Task: estimate the r2SCAN+rVV10 result for CoSeI (space group Pmmn).
Answer: share of sunlight that a flat surface absorbs 60 %, plasmonic quality −ε1/ε2 at 633 nm 0.00, reflectance at 633 nm 41 %, transmittance of daylight through a film 10 nm thick 38 % and contrast of the reflectance between polarisations at 633 nm 7 points

Q: What does r²SCAN give for LiScP2O7 (space group No. 4)?
A: The energy of formation is -2.85 eV/atom.

Q: What does PBEsol give for NbAs (space group No. 105)?
A: The energy of formation is -0.75 eV/atom.

Q: What does r²SCAN give for K2NiF4-type Rb2ZnF4?
A: The static permittivity is 6.6.

Q: What does PBEsol, from the optical spectrum give for SrIn2Pb2 (space group I4/mmm) (wavelength: 300, thickness: 10)?
A: The plasma energy of the free electrons is 4.91 eV.

Task: estimate the r²SCAN result for Th2Si(P2O7)3 (space group P-1) (remark: without LO-TO splitting).
Answer: top optical phonon 1258 cm-1

Task: estimate the r²SCAN result for BaBi2Sb2O9 (space group No. 139).
Answer: net moment 0.00 μB/atom

Q: What does r²SCAN give for Na2HfH6 (space group No. 189)?
A: The calculated least direct gap is 3.03 eV.